Computed values

- rhombohedral Li16 N8 O1 Ta2 (No. 148), at a temperature of 600 K: r2SCAN meta-GGA phonon frequency at 50% of cumulative κ_lat (grain size 100 nm) 77 1/cm, phonon frequency at 90% of cumulative κ_lat (grain size 100 nm) 256 1/cm